[r²SCAN + one-dimensional multiphonon theory with HSE06 coupling] beta-Si3N4, Si–Al complex (SiN–AlSi), on the N site with 3 Si neighbours at a mean 1.73 Å, net spin 0 μB at charge +2 and 1 μB at charge +1 (remark: it has rearranged away from the named sites; one charge is never the lowest (negative U); such values missed their lab check badly, and real capture can be far faster): direct MPE hole capture cross section at 300 K (initial charge +1) = 1.7e-19 cm²
[HISS + one-dimensional multiphonon theory with HSE06 coupling] baddeleyite (ZrO2), Ba at the Zr position (BaZr), net spin 2 μB at charge +2 and 1 μB at charge +1 (remark: the same atoms are lower as another defect; the host also self-traps holes; from an extrapolated curve; such values missed their lab check badly, and real capture can be far faster): direct MPE hole capture cross section at 300 K (initial charge +1) = 1e-16 cm²
[DD-r²SCAN + one-dimensional multiphonon theory with HSE06 coupling] zinc-blende InP (F-43m), Ni on In's site, net spin 3 μB at charge 0 and 2 μB at charge -1 (remark: from an extrapolated curve; other routes probably dominate; such values missed their lab check badly, and real capture can be far faster): direct MPE hole capture cross section at 300 K (initial charge -1) = 1.9e-15 cm²
[HSE06 + one-dimensional multiphonon theory] β-Ga2O3 (#12), vacancy–N complex (VO–NO), on the O site with 4 Ga neighbours at a mean 2.01 Å and the O site with 3 Ga neighbours at a mean 1.87 Å, net spin 1 μB at charge +2 and 0 μB at charge +1, in a metastable form at charge +1 (remark: other routes probably dominate; such values missed their lab check badly, and real capture can be far faster): σ_n(T = 300 K) for direct multiphonon capture of an electron at a defect of charge +2 = 2.1e-16 cm², σ_n(T = 150 K) for direct multiphonon capture of an electron at a defect of charge +2 = 1.9e-16 cm², σ_n(T = 450 K) for direct multiphonon capture of an electron at a defect of charge +2 = 2.9e-16 cm², electron capture coefficient C_n at 300 K by direct multiphonon capture, initial charge state +2 = 4.7e-09 cm³/s, E_a of the electron capture cross section around 300 K, defect initially in charge state +2 = 0.02 eV
[DD-r²SCAN + one-dimensional multiphonon theory with HSE06 coupling] wurtzite GaN (#186), vacancy–Ge complex (VGa–GeGa), net spin 2 μB at charge 0 and 1 μB at charge -1 (remark: the carrier changes its orbital on the way; from an extrapolated curve; other routes probably dominate; such values missed their lab check badly, and real capture can be far faster): direct MPE hole capture cross section at 300 K (initial charge -1) = 6.9e-19 cm²
[r²SCAN + one-dimensional multiphonon theory with HSE06 coupling] α-quartz SiO2 (P3221), interstitial F, net spin 1 μB at charge 0 and 0 μB at charge -1 (remark: from an extrapolated curve; near or past the s-wave limit, so it only shows fast capture; depends on where the coupling is taken; such values missed their lab check badly, and real capture can be far faster): direct MPE hole capture cross section at 300 K (initial charge -1) = 3e-13 cm²
[DD-r²SCAN + one-dimensional multiphonon theory with HSE06 coupling] 4H-SiC (P63mc), Sc on Si's site next to Sc on Si's site, on the quasi-cubic site of Si and the quasi-cubic site of Si, net spin 0 μB at charge 0 and 1 μB at charge -1, in a metastable form at charge -1 (remark: the spin is unsure; may be a broken-symmetry spin state; from an extrapolated curve; near or past the s-wave limit, so it only shows fast capture; such values missed their lab check badly, and real capture can be far faster): direct MPE hole capture cross section at 300 K (initial charge -1) = 6.3e-14 cm²
[HSE06 + one-dimensional multiphonon theory] diamond cubic Si (Fd-3m), Ge on Si's site next to interstitial N, net spin 0 μB at charge +1 and 1 μB at charge 0 (remark: from an extrapolated curve; depends on where the coupling is taken; such values missed their lab check badly, and real capture can be far faster): direct MPE hole capture cross section at 300 K (initial charge 0) = 2.5e-19 cm², direct MPE hole capture cross section at 150 K (initial charge 0) = 3.3e-20 cm², direct MPE hole capture cross section at 450 K (initial charge 0) = 1e-18 cm², direct multiphonon rate coefficient for hole capture at T = 300 K into the defect with initial charge q = 0 = 3.9e-12 cm³/s, E_a of the hole-capture cross-section σ_p(T) around 300 K (initial charge state q = 0) = 0.09 eV
[r²SCAN + one-dimensional multiphonon theory with HSE06 coupling] cubic In2O3, Te at the O position (TeO), net spin 1 μB at charge +1 and 0 μB at charge 0 (remark: one charge is never the lowest (negative U); the host also self-traps holes; depends on where the coupling is taken; such values missed their lab check badly, and real capture can be far faster): direct MPE hole capture cross section at 300 K (initial charge 0) = 5.2e-17 cm²
[HSE06 + one-dimensional multiphonon theory] monoclinic HfO2, Si–C complex (SiHf–CO), on the O site with 4 Hf neighbours at a mean 2.20 Å, net spin 0 μB at charge +2 and 1 μB at charge +1, in a metastable form at charge +2 (remark: it has rearranged away from the named sites; one charge is never the lowest (negative U); from an extrapolated curve; other routes probably dominate; depends on where the coupling is taken; such values missed their lab check badly, and real capture can be far faster): σ_n(T = 300 K) for direct multiphonon capture of an electron at a defect of charge +2 = 5.2e-23 cm², σ_n(T = 150 K) for direct multiphonon capture of an electron at a defect of charge +2 = 3.7e-24 cm², σ_n(T = 450 K) for direct multiphonon capture of an electron at a defect of charge +2 = 9.4e-22 cm², electron capture coefficient C_n at 300 K by direct multiphonon capture, initial charge state +2 = 4.8e-16 cm³/s, E_a of the electron capture cross section around 300 K, defect initially in charge state +2 = 0.16 eV
[HISS + one-dimensional multiphonon theory with HSE06 coupling] rhombohedral LaAlO3 (R-3c), Bi on Al's site, net spin 0 μB at charge +2 and 1 μB at charge +1 (remark: one charge is never the lowest (negative U); other routes probably dominate; such values missed their lab check badly, and real capture can be far faster): σ_n(T = 300 K) for direct multiphonon capture of an electron at a defect of charge +2 = 5.8e-19 cm²
[HISS + one-dimensional multiphonon theory with HSE06 coupling] corundum (Al2O3), vacancy–F complex (VO–FO), net spin 0 μB at charge -1 and 1 μB at charge -2 (remark: the same atoms are lower as another defect; such values missed their lab check badly, and real capture can be far faster): σ_n(T = 300 K) for direct multiphonon capture of an electron at a defect of charge -1 = 3.1e-18 cm²